{"formula": "SnPtU", "sg": "P-62m", "case": "+1.5% axial strain in the [1-100] direction", "xc": "mBEEF", "electronic DOS in a window of about ±0.2 eV centered on the Fermi energy [states/eV per atom]": 0.793, "spin polarization near the Fermi level [%]": 60.77, "highest spin magnetic moment among all atomic sites [μ_B]": 2.648}
{"formula": "Pt5Ir3", "sg": "P4/mmm", "xc": "hybrid DFT (HSE06)", "remark": "doubtful", "electronic DOS in a window of about ±0.2 eV centered on the Fermi energy [states/eV per atom]": 0.920}
{"formula": "PdLi2Ba", "sg": "Cmcm", "xc": "DFT (r2SCAN)", "electronic DOS in a window of about ±0.2 eV centered on the Fermi energy [states/eV per atom]": 0.439}
{"formula": "AlIn2MnO6", "sg": "R3", "xc": "DFT (LDA)", "electronic DOS in a window of about ±0.2 eV centered on the Fermi energy [states/eV per atom]": 0.392, "spin polarization near the Fermi level [%]": 99.98, "highest spin magnetic moment among all atomic sites [μ_B]": 3.552}
{"formula": "V2NbP", "sg": "Cmcm", "xc": "MS1", "electronic DOS in a window of about ±0.2 eV centered on the Fermi energy [states/eV per atom]": 0.527}
{"formula": "β-dichromium nitride", "sg": "P-31m", "xc": "HISS", "electronic DOS in a window of about ±0.2 eV centered on the Fermi energy [states/eV per atom]": 0.238}
{"formula": "Tl2Cr5Ti", "sg": "P-4m2", "xc": "OFR2", "electronic DOS in a window of about ±0.2 eV centered on the Fermi energy [states/eV per atom]": 0.683}
{"formula": "Ba2PtNi3", "sg": "R-3m", "xc": "DFT (r2SCAN)", "electronic DOS in a window of about ±0.2 eV centered on the Fermi energy [states/eV per atom]": 0.460}
{"formula": "YInSe2", "sg": "C2/c", "case": "in the InBiSe2 lattice", "xc": "DFT (PBEsol)", "electronic DOS in a window of about ±0.2 eV centered on the Fermi energy [states/eV per atom]": 0.582}
{"formula": "PdZrGe", "sg": "P-6m2", "xc": "DFT (r2SCAN)", "electronic DOS in a window of about ±0.2 eV centered on the Fermi energy [states/eV per atom]": 0.404, "⟨vF⟩ [10⁵ m/s]": 4.919, "shear modulus (VRH average) [GPa]": 66.21, "Hill-averaged Young's modulus [GPa]": 173.5, "relative energy vs. the Pnma polymorph [meV atom⁻¹]": 114.5, "polycrystalline Poisson's ratio ν (Hill average)": 0.310}
{"formula": "Ag2AuAl", "sg": "P4/mmm", "xc": "hybrid DFT (HSE06)", "electronic DOS in a window of about ±0.2 eV centered on the Fermi energy [states/eV per atom]": 0.250, "⟨vF⟩ [10⁵ m/s]": 11.45}
{"formula": "Ni3Pt3Hf2", "sg": "Pmmm", "xc": "rev-vdW-DF2", "electronic DOS in a window of about ±0.2 eV centered on the Fermi energy [states/eV per atom]": 0.242}
{"formula": "PdBa4", "sg": "Pm-3m", "xc": "MS-B86bl", "electronic DOS in a window of about ±0.2 eV centered on the Fermi energy [states/eV per atom]": 0.828}
{"formula": "HfTiAu2", "sg": "C2/m", "case": "+3.6% uniaxial strain along [100]", "xc": "DFT (LDA)", "electronic DOS in a window of about ±0.2 eV centered on the Fermi energy [states/eV per atom]": 1.001, "spin polarization near the Fermi level [%]": 17.50, "highest spin magnetic moment among all atomic sites [μ_B]": 0.779}
{"formula": "Au3Pd3Mn2", "sg": "Pmmm", "xc": "HISS", "electronic DOS in a window of about ±0.2 eV centered on the Fermi energy [states/eV per atom]": 0.193, "spin polarization near the Fermi level [%]": 36.39, "highest spin magnetic moment among all atomic sites [μ_B]": 4.609}
{"formula": "Mn3CrMo4", "sg": "P4/mmm", "xc": "vdW-DF-C09", "electronic DOS in a window of about ±0.2 eV centered on the Fermi energy [states/eV per atom]": 1.271, "highest spin magnetic moment among all atomic sites [μ_B]": 0.004}
{"formula": "Cu3Ag2Co2", "sg": "R3m", "case": "pressure: 9 GPa", "xc": "TM", "electronic DOS in a window of about ±0.2 eV centered on the Fermi energy [states/eV per atom]": 0.539, "spin polarization near the Fermi level [%]": -45.59, "highest spin magnetic moment among all atomic sites [μ_B]": 1.740}
{"formula": "ordered Ge1.5Si0.5C", "sg": "Cm", "case": "pressure: 5 GPa", "xc": "hybrid DFT (HSE06)", "electronic DOS in a window of about ±0.2 eV centered on the Fermi energy [states/eV per atom]": 0.032}
{"formula": "Pd4W", "sg": "R-3m", "xc": "OFR2", "electronic DOS in a window of about ±0.2 eV centered on the Fermi energy [states/eV per atom]": 1.137}
{"formula": "TiPo", "sg": "P63/mmc", "xc": "r2SCAN+SOC", "remark": "doubtful: the average over energy may be far from the value at the Fermi level itself, and can even change the other way", "electronic DOS in a window of about ±0.2 eV centered on the Fermi energy [states/eV per atom]": 0.687}
{"formula": "zirconium disilicide (ZrSi2)", "sg": "P6422", "case": "in the TaSi2 lattice", "xc": "WC", "electronic DOS in a window of about ±0.2 eV centered on the Fermi energy [states/eV per atom]": 0.438}
{"formula": "BiAuOS", "sg": "Cmme", "xc": "BLYP", "electronic DOS in a window of about ±0.2 eV centered on the Fermi energy [states/eV per atom]": 0.035}
{"formula": "ScSbS", "sg": "P4/nmm", "case": "+4.5% uniaxial strain along [001], other dimensions held", "xc": "TPSS", "electronic DOS in a window of about ±0.2 eV centered on the Fermi energy [states/eV per atom]": 0.134}
{"formula": "AuPTe2", "sg": "Pm", "xc": "vdW-DF3-opt2", "electronic DOS in a window of about ±0.2 eV centered on the Fermi energy [states/eV per atom]": 0.369, "⟨vF⟩ [10⁵ m/s]": 5.142}